Calculated properties

compound & space group & case & theory & remark & result & experiment \\
\hline
tetragonal Cs2RbNbOF5 & I4mm & +2% biaxial strain in (100), no Poisson relaxation & r2SCAN & - & mean distance to the nearest neighbour 2.324 Å; shortest distance from O to its first shell of neighbours 1.784 Å; longest distance from O to its first shell of neighbours 1.784 Å & - \\
orthorhombic Au2CdGeTe4 & Amm2 & - & PBEsol+D3(BJ) & - & density of states within about 0.2 eV of the Fermi level 0.452 states/eV per atom & - \\
rhombohedral Co2Pd3Ni2 & R3m & - & PBEsol & - & magnetic moment 0.87 μB per atom & - \\
tetragonal V6Ga2C & P4/mmm & - & PET-OMat-S (machine-learned potential) & - & elastic constant C44 93.28 GPa; Poisson's ratio (Hill average) 0.336; longitudinal speed of sound in a polycrystal 6.335 km/s; transverse speed of sound in a polycrystal 3.148 km/s; elastic Debye temperature 448.1 K & - \\
tetragonal YGaO3 & P4mm & lattice fixed to that of BiGaO3 & r2SCAN+D3(BJ) & - & electron effective mass 0.33 electron masses & - \\
PdAg4Zn4 & I4/mmm & - & HISS & - & density of states within about 0.2 eV of the Fermi level 0.256 states/eV per atom & - \\
cubic uranium antimonide & Pm-3m & - & PET-OMat-S (machine-learned potential) & - & shear modulus (Hill average) 22.29 GPa; Young's modulus (Hill average) 60.83 GPa; energy relative to the rocksalt structure -21.81 meV/atom; Poisson's ratio (Hill average) 0.364; longitudinal speed of sound in a polycrystal 3.008 km/s; transverse speed of sound in a polycrystal 1.389 km/s & - \\
MgCr3VTe8 & R3m & - & HSE12 & - & theoretical band gap 0.00 eV & - \\
monoclinic Ba2Zn2Ge & C2/c & - & PET-OMAD-S (machine-learned potential) & doubtful: it relaxed to a cell whose proportions differ from the given one's by over 8% & volume 27.4 Å³ per atom & - \\
rhombohedral HfMo3C2N2 & R-3m & - & r2SCAN & - & formation energy -0.34 eV per atom & - \\
monoclinic Au7In2Ga2 & C2/m & 5 GPa & PBEsol & - & density of states within about 0.4 eV of the Fermi level 0.275 states/eV per atom & - \\
monoclinic Sn4Ge2S3Te3 & P2/m & - & SevenNet-l3i5 (machine-learned potential) & - & volume 27.6 Å³ per atom & - \\
monoclinic CoTeCl & P2_1/m & - & SCAN & - & theoretical band gap 1.00 eV & - \\
hexagonal barium platinate & P6_3/mmc & lattice fixed to that of BaNiO3 & HSE06 & - & mean distance to the nearest neighbour 2.156 Å; mean distance from the Pt site to its 6 nearest neighbours 1.990 Å & - \\
orthorhombic HfNb6C2N5 & Imm2 & - & PET-MAD-S 1.6 (machine-learned potential) & without LO-TO splitting & highest zone-center phonon 615 cm⁻¹ & - \\
tetragonal MgScAl6 & P4/mmm & - & rev-vdW-DF2 & - & volume 17.4 Å³ per atom & - \\
monoclinic ZnHgV2O7 & C2 & C2 configuration, 33% heteroatomic pairs & MVS & - & hole mass (harmonic mean over directions) 2.247 m_e & - \\
cubic mercuric chloride & Fm-3m & - & rev-vdW-DF2 & - & formation energy -0.49 eV per atom & HgCl2 (orthorhombic, Pnma): formation enthalpy = -224.3 kJ/mol \\
triclinic C12H12N2Te2 & P-1 & - & r2SCAN+D3(BJ) & - & longest distance from H to its first shell of neighbours 1.094 Å & - \\
tetragonal sodium hexafluorotantalate & P4_2/mcm & shear strain of +6.75% between the [001] and [110] directions & optB88-vdW & - & theoretical band gap 6.34 eV & - \\
MgYNi4 & F-43m & -1% uniaxial strain along [110] & PBEsol & - & volume 13.7 Å³ per atom & - \\
tetragonal Tl2VSCl5 & I4mm & - & PET-MAD-S 1.6 (machine-learned potential) & - & lowest optical phonon at the zone centre (negative if imaginary) 17.59 cm⁻¹ & - \\
cubic PuRu & Pm-3m & under uniaxial strain of +2.4% in the [110] direction & PET-OMat-S (machine-learned potential) & - & energy relative to the unstrained cell 1.851 meV/atom; uniaxial stress, positive in tension 1.313 GPa & - \\
trigonal silicon carbide & P3m1 & - & HSE06 & - & lattice constant a 3.073 Å; lattice constant c 12.57 Å; density 3.238 g/cm³; mean distance to the nearest neighbour 1.882 Å & SiC (4H, P63mc): density = 3.16 g/cm³ \\
Nb3TaCo4 & P4/mmm & - & MACE-MPA-0 (machine-learned potential) & doubtful: it relaxed to a cell whose proportions differ from the given one's by over 8% & elastic constant C11 238.9 GPa; elastic constant C12 290.1 GPa; elastic constant C13 160.4 GPa; elastic constant C33 234.6 GPa; elastic constant C44 35.02 GPa & - \\
rhombohedral NbVRu3Si2 & R3m & - & PET-OMAD-S (machine-learned potential) & - & shear modulus (Hill average) 98.82 GPa; Young's modulus (Hill average) 259.1 GPa; elastic constant C11 372.1 GPa; elastic constant C12 161.6 GPa; elastic constant C13 158.1 GPa; elastic constant C33 356.9 GPa & - \\
monoclinic C13H9BrN2O2Te & P2_1/c & - & rVV10 & - & volume 11.0 Å³ per atom & - \\
orthorhombic Ni5In2 & Cccm & (001) plane strained biaxially by -3% & PBEsol & - & volume 12.8 Å³ per atom & - \\
monoclinic ordered GeHgS1.5Te0.5 & Cm & - & GAM & doubtful: it includes the strain energy of another functional's geometry & formation energy 0.12 eV per atom & - \\
monoclinic C7H6N2 & P2_1 & - & SCAN+rVV10 & doubtful & hole mass (harmonic mean over directions) 6.847 m_e & - \\
tetragonal Fe5GaSi2 & I4/mmm & - & PBEsol & - & density 7.930 g/cm³; mean distance to the nearest neighbour 2.397 Å; lattice constant a 5.541 Å; lattice constant c 5.526 Å; mean distance from the Si site to its 8 nearest neighbours 2.397 Å & - \\
tetragonal LiAgGa2Se4 & I-4 & - & PBEsol & doubtful & mean electronic relative permittivity 7.510; long-wavelength refractive index (mean over directions) 2.740 & - \\